Calculated properties

## Ba2LaWO6 in P21/c
r2SCAN+U results
mh at 2° to the (001) plane normal: 2.8 m_0
valence-band hole effective mass at an angle of 2° to a: 6.0 m_0
mh* along b: 7.8 m_0